PET-OMat-S (machine-learned potential) predicts that tetragonal YIr2Ge2 in P4/nmm, No. 129 has a V/N of 18.1 Å³/atom.

PBEsol predicts that orthorhombic Ti2FeIr2PdZnGa in I212121, No. 24 has a total magnetic moment per atom of 0.04 μ_B/atom.

r2SCAN predicts that tetragonal SiC in P-4m2, No. 115 ((001) in-plane biaxial strain of +0.5%) has a strain along the (001) plane normal of -0.329 %.

PET-MAD-S 1.6 (machine-learned potential) gives monoclinic TiRh2Al5 in Cm, No. 8 (-0.8% [001] uniaxial strain) an E_strained − E_unstrained of -0.069 meV per atom and a σ (uniaxial, tension positive) of -1.450 GPa.

r2SCAN predicts that monoclinic Cu2Co2Al7 in C2/m, No. 12 has an E_form of -0.27 eV/atom.

rVV10 gives monoclinic C2H12Ga2N2 in P21/c, No. 14 a V/N of 9.5 Å³/atom.

MS0 gives trigonal UAs2O6 in P-3m1, No. 164 (remark: doubtful) an electron band mass of 3.39 m_e.

rev-vdW-DF2 gives Al6TeSe2S3 in P3m1 a calculated band-gap energy of 0.29 eV.

LDA predicts that orthorhombic Ti3MoGa2 in Cmmm, No. 65 (remark: doubtful: it includes the strain energy of another functional's geometry) has an E_form of -0.48 eV/atom.

LDA predicts that tetragonal TiTaO4 in I-4m2, No. 119 has a total magnetic moment per atom of 0.12 μ_B/atom.

r2SCAN gives orthorhombic Sc2O3 in Pbcn, No. 60 (constrained to the In2O3 lattice) an electron band mass of 1.60 m_e.

PBEsol+SOC gives orthorhombic FeNi7B4 in Cmm2, No. 35 (shear strain of +1.5% between the [001] and [010] directions) a total magnetic moment per atom of 0.15 μ_B/atom.

PET-OMat-S (machine-learned potential) predicts that trigonal Hg2MgTe3 in P-3m1, No. 164 has a V/N of 28.6 Å³/atom.

MS0 gives Sc3CoAg2 in P4/mmm (+1.5% biaxial strain in the (001) plane) a total magnetic moment per atom of 0.11 μ_B/atom.

PBEsol predicts that tetragonal RuCuCo2Al4 in I4/mmm, No. 139 has a bulk modulus B0 of 184 GPa.

DD-r2SCANH predicts that cyclohexasulfur (S) ((11-20) in-plane biaxial strain of -0.75%) has a calculated min. direct gap of 4.142 eV and a median optical transition energy E_med of 8.180 eV.

r2SCAN gives orthorhombic Ta5Al in Cmmm, No. 65 (+0.75% [010] uniaxial strain) a cell parameter a of 4.518 Å, a unit-cell parameter b of 13.73 Å, a lattice parameter c of 3.430 Å, a density of 14.55 g/cm^3, a mean nearest-neighbor separation of 2.818 Å and a minimum first-shell coordination distance d_min of Ta of 2.798 Å.

HSE06 predicts that In3AlGa2P3Sb3 in P31m (on the lattice of In3AlGa2As3Sb3) has a calculated min. direct gap of 0.396 eV.

r2SCAN predicts that tetragonal ordered Sc0.2Al0.4Ga0.4N in I-4m2, No. 119 ((001) in-plane biaxial strain of -1%) has a V/N of 11.5 Å³/atom.

PET-OMat-S (machine-learned potential) gives orthorhombic InAu2Sb3 in Imm2, No. 44 an E_form of -0.02 eV/atom.

rev-vdW-DF2 gives trigonal ordered HfS1.25Te0.75 in P3m1, No. 156 a V/N of 25.1 Å³/atom.

PBEsol gives monoclinic ordered AuAlTe0.25Se1.75 in Pm, No. 6 a V/N of 25.8 Å³/atom.

LDA gives monoclinic Fe2Pt3Pd2 in C2/m, No. 12 (120° spin-spiral state) a largest local spin magnetic moment μ_spin of 2.797 Bohr magnetons and a relative energy ΔE (FM start = 0) of 159.0 meV per Fe atom.

r2SCAN+rVV10 predicts that trigonal Mn2GeBr6 in P-31m, No. 162 has a mh* (harmonic average over directions) of 1.119 m_e, a VRH shear modulus G of 10.99 GPa, a Young's modulus (Voigt–Reuss–Hill average) of 28.14 GPa, an elastic tensor component C11 of 56.98 GPa, an elastic tensor component C12 of 18.29 GPa and an elastic tensor component C13 of 9.56 GPa.

PET-OMat-S (machine-learned potential) gives tetragonal ordered Mg0.5Zn0.5PbTe2 in I-4, No. 82 an E_form of -0.43 eV/atom.

HSE12 gives monoclinic Pb5ZnSe6 in C2/m, No. 12 a calculated min. direct gap of 1.343 eV.

OFR2 predicts that Mn2N in P-31m has a density of electronic states g(E) within roughly 0.2 eV on either side of the Fermi level of 0.620 states/eV per atom, a spin polarization near the Fermi level of 11.89 % and a largest local spin magnetic moment μ_spin of 2.256 Bohr magnetons. When Mn2N (orthorhombic, Pbcn) is measured, the ordered moment is 1.6 μB (for Mn, 120 K).

HSE06+D3 gives tetragonal CO2 in P42/mnm, No. 136 (pressurized to 4 GPa) a calculated band-gap energy of 8.51 eV.

HSE06 predicts that monoclinic Sc3CoRh2Pt6 in C2/m, No. 12 ((001) in-plane biaxial strain of -1.2%) has a density of electronic states g(E) within roughly 0.4 eV on either side of the Fermi level of 0.411 states/eV per atom, a spin polarization near the Fermi level of 4.07 %, a largest local spin magnetic moment μ_spin of 2.483 Bohr magnetons, an E_strained − E_unstrained of 5.925 meV per atom and an average in-plane stress (tensile positive) of -5.379 GPa.

MACE-MPA-0 (machine-learned potential) gives orthorhombic ordered In0.8Al0.2P0.6Sb0.4 in Imm2, No. 44 a V/N of 28.7 Å³/atom.

LDA predicts that TePCl in P3m1 has a mh* (harmonic average over directions) of 0.829 m_e, a VRH shear modulus G of 24.85 GPa, a Young's modulus (Voigt–Reuss–Hill average) of 61.88 GPa, an elastic tensor component C11 of 104.1 GPa and an elastic tensor component C12 of 25.00 GPa.

r2SCAN gives monoclinic Sc2In2P3F3 in C2, No. 5 (+1.5% [010] uniaxial strain) a V/N of 20.4 Å³/atom.